According to RPBE on rescaled rev-vdW-DF2 geometries, Rh in place of one Ti atom 1.8 Å below the Si-terminated C54-TiSi2(111) surface (axes a < b < c) (remark: the same calculation in rev-vdW-DF2 missed its lab check on pure metals; the clean surface is partly reconstructed) has an energy to replace one titanium atom with rhodium using the elemental solids as reservoirs of 0.53 eV and an energy change on moving the impurity to this site from an equivalent site 4.7 Å below the surface of -0.17 eV. At the rev-vdW-DF2 level, a single Si-for-Co substitution 0.9 Å deep in the Co/Si-terminated CoSi(100) slab (Si moves off-site on relaxation) (remark: this method missed its lab check on pure metals; the clean slab may be magnetic) shows a reaction energy for substituting Si for Co, consuming solid Si and forming ferromagnetic solid Co of 0.92 eV.